Simulation summary

When TiTa4C5 (I4/m) is calculated with PET-OMAD, quasi-harmonic to first order, on a structure that the potential relaxed and DFT didn't, the average linear thermal expansion coefficient at 300 K (machine-learning potential) is 6.1 10⁻⁶/K, the mean linear thermal expansion coefficient from 300 to 1000 K predicted by a machine-learning potential is 7.3 10⁻⁶/K, the MLIP-predicted mode-averaged Gruneisen parameter at T = 300 K is 1.88, the thermal pressure coefficient at 300 K from a machine-learning potential is 5.28 MPa/K, the lattice thermal expansion coefficient (1/a)(da/dT) at 300 K with an ML potential is 5.7 10⁻⁶/K and the linear thermal expansion coefficient along the b axis at 300 K from a machine-learned potential is 5.7 10⁻⁶/K.

When Ba7B16O31 (P1) is calculated with r²SCAN, the magnetic moment is 0.00 μB/atom.

When ZnPtC4N4 (No. 139) is calculated with r²SCAN, the magnetic moment is 0.00 μB/atom.

When ZnSi2As2 (No. 17) is calculated with r²SCAN, the calculated bandgap energy is 0.51 eV.

When Cu2FeGaS4 (I-4) is calculated with r2SCAN+rVV10, the mass density is 4.34 g/cm3, the formation energy ΔE_cp relative to the most competing phases is 20 meV atom⁻¹ and the crystal binding energy relative to isolated atoms is 4.17 eV/atom.

We ran r²SCAN on zircon-type VScO4 (No. 141) and found that its high-frequency dielectric constant is 4.66, its lowest zone-center optical phonon frequency is 104 cm-1 and its highest zone-centre vibrational frequency including the LO shift is 975 cm-1.

When RhOsAs2 (No. 31) is calculated with linear response in r2SCAN, the EPC constant λ calculated with r2SCAN is 0.67.

When Ba2H2BrF (No. 156) is calculated with HSE06, the calculated lowest direct bandgap is 4.15 eV.